Calculations on bis(ethylcyclopentadienyl)ruthenium adsorbed on a full inhibitor layer of methanesulfonic acid (bound by MeSO3H + NH2* → CH3SO3* + NH3; 3.4 per nm²), less one molecule per cell, on a-Si₃N₄ surface bearing 4.3 NH₂ groups and 4.3 NH groups per nm² (1.16 nm² cell) with ωB97M-V//r2SCAN+rVV10 (remark: not checked against measurements; one patch of a glass that a learned potential made; the slab has a lower form) yield an adsorption energy of the intact molecule, negative when bound of -1.03 eV.

Calculations on interstitial H near the Al₂O₃/GaN(0001) interface (4.6 Å into the amorphous Al2O3 from interface 2, the N face, (000-1), of GaN against Al2O3, bonded to 1 O at charge +1, bonded to 1 Al at charge -1) with HISS (remark: one site in one model; its depth differs with its charge; the same calculation in HSE06 missed its lab check) yield an effective Hubbard correlation energy U of the defect at charge 0 of -3.61 eV.

Calculations on zinc substituted for silicon at the (112)[1-10] symmetrical tilt grain boundary in C11b-structured MoSi₂ (substituting for Si 1.1 Å from the boundary plane, one solute atom per 0.82 nm²) with r2SCAN meta-GGA (remark: not checked against measurements) yield a segregation energy relative to a substitutional site in bulk MoSi₂ (negative = favorable segregation) of -0.26 eV.

With r2SCAN+rVV10, we obtain for wurtzite AlN with Mg on 16.7% of the cation sites and Ta on 8.33% of the cation sites ((0001) film at -2% biaxial strain, one quasi-random Al36Mg8Ta4N48 cell) (remark: not checked against measurements) a unit-cell parameter a of 3.116 Å and a unit-cell edge c of 5.098 Å.

Calculations on yttrium-doped wurtzite Al₀.₇₅Sc₀.₂₅N (16.7% of cation sites) ((0001) film at +1% biaxial strain, one quasi-random Al28Sc12Y8N48 cell) with r2SCAN+rVV10 (remark: not checked against measurements) yield an open-circuit longitudinal sound velocity along the c axis of 8.00 km s⁻¹.

With r2SCAN+rVV10, we obtain for one H2O molecule in glassy SiO_x at x = 1.5 (Si₄₄O₆₆ structural model) (at one cell's bottleneck, in a ring of 8 Si and 6 O atoms, centred 2.11 Å from the nearest atom of the undisturbed glass, closest contact H to O 1.64 Å, at the transition state) (remark: the glass is a bond-switching model) a 7th highest harmonic frequency from the guest-only partial Hessian of 340 cm⁻¹ and a 8th highest harmonic frequency from the guest-only partial Hessian of 320 cm⁻¹.

Calculations on the reaction H2* + Cl* → HCl* + H* on Si-terminated C49-TiSi2(021) (axes a < c < b) with r2SCAN+rVV10//rev-vdW-DF2 (remark: the same calculation in rev-vdW-DF2 missed its lab check) yield an E_act vs. separately adsorbed reactants of 1.47 eV.

Calculations on an In atom (neighbours O at 2.07, 2.10, 2.13, 2.15 and 2.38 Å; nearest metal Ga at 3.10 Å) in amorphous multicomponent oxide with In, Ga and Zn cations in a mole ratio of 1:1:2 (defect-free, quenched sample 3) with HSE06 ΔSCF on r2SCAN geometries (remark: not checked against measurements; a learned potential made the glass) yield an In 3d binding energy relative to the average for indium in the defect-free film of 0.12 eV.

With B3LYP-D4/C-PCM with no outer waters, we obtain for [Co(C₃H₃NS)(H₂O)₅]²⁺(aq) (octahedral, quartet, ligand bound by 1 ring N; ligand, in any protonation state: thiazole) a harmonic frequency of the highest-energy normal mode of 3829 cm⁻¹.

With PBE0-D3(BJ)//ωB97X-D3(BJ), we obtain for the gas-phase dissociative electron attachment e⁻ + TaEtCl → TaEt⁻ + Cl (remark: not checked against measurements; a ground state's spin is unsure) a 0 K thermochemical limit for the reaction of 4.60 eV.

Calculations on the first transition state in the aqueous cleavage of the Si-Si bond of Si(SiH3)2(OH)-SiH3 (a cluster model of silicon) by F⁻ (6 further explicit waters, etchant at 1 mol/L, associative path; at this point: Si-F forms) with ωB97M-V/SMD//B3LYP-D4 yield a bond order (Wiberg) of the Si–Si linkage to the departing fragment of 0.90, an IAO-derived charge of the silicon center of 0.60 e, an intrinsic atomic orbital (IAO) charge of the departing silicon of 0.26 e and a Wiberg bond order of the Si–F bond being formed of 0.15.

With harmonic transition-state theory on rev-vdW-DF2, we obtain for the reaction C2H6* → C2H5* + H* on Rh(111) (remark: this method missed its lab check on barriers) a log10 of the rate constant of the forward reaction in s⁻¹ at 200 °C of 7.1, a log10 of the rate constant of the forward reaction in s⁻¹ at 300 °C of 8.0, a log10 of the rate constant of the forward reaction in s⁻¹ at 400 °C of 8.6, a 300 °C reverse rate constant per site at unit coverages, log10(k/s⁻¹) of 8.2 and a log10 of the reaction probability per incident gas molecule at 300 °C of -3.7.